Computed values

crystal; symmetry; theory; remark; absolute total-energy difference between ferromagnetic order and the most favorable alternative spin ordering in the random-phase approximation [meV per magnetic atom]
La3FeO6; Cmc2_1, no. 36; derived from the RPA on the spins' coupling (on r2SCAN+U's orbitals); too small to rank the orders; 0.2
MnAs2O4; P42/mbc; derived from the RPA on the spins' coupling (on r2SCAN+U's orbitals); -; 50
Li3Cr2(PO4)2F2; P-1; derived from the RPA on the spins' coupling (on r2SCAN+U's orbitals); too small to rank the orders; 0.6
NiAsO3; P-31m, no. 162; derived from the RPA on the spins' coupling (on r2SCAN+U's orbitals); -; 8
Ca2AlCrO5; Ima2; derived from the RPA on the spins' coupling (on r2SCAN+U's orbitals); -; 85